Computed values

transition-state theory on r²SCAN+rVV10 gives bis(ethylcyclopentadienyl)ruthenium adsorbed on a full inhibitor layer of butyltrihydroxysilane (bound by Si(nBu)(OH)3 + H* → SiC4H11O2* + H2O; 2.8 per nm²), less one molecule per cell, on amorphous SiO2 film surface with an areal OH density of 4.1/nm² (slab cell with a surface area of 1.45 nm²) (remark: not checked against measurements; one patch of a glass that a learned potential made; the slab has a lower form; with estimated vibrations) a Arrhenius activation energy of molecular desorption (250 °C) of 0.93 eV, a log10 of the prefactor of molecular desorption in s⁻¹ (250 °C) of 18.2, a log10 of the rate constant of molecular desorption in s⁻¹ (150 °C) of 7.2, a log10 of the rate constant of molecular desorption in s⁻¹ (250 °C) of 9.3 and a log10 of the rate constant of molecular desorption in s⁻¹ (350 °C) of 10.7. transition-state theory on ωB97M-V//r²SCAN+rVV10 gives methanethiol adsorbed on non-crystalline Si3N4 with 4.3 surface NH2 and 4.3 surface NH per square nanometer (slab cell with a surface area of 1.16 nm²) (remark: not checked against measurements; one patch of a glass that a learned potential made; the slab has a lower form) a Arrhenius activation energy of molecular desorption (250 °C) of 0.47 eV, a log10 of the rate constant of molecular desorption in s⁻¹ (150 °C) of 10.3, a log10 of the rate constant of molecular desorption in s⁻¹ (250 °C) of 11.4, a log10 of the rate constant of molecular desorption in s⁻¹ (350 °C) of 12.1 and a log10 of the rate constant of molecular desorption in s⁻¹ (450 °C) of 12.6.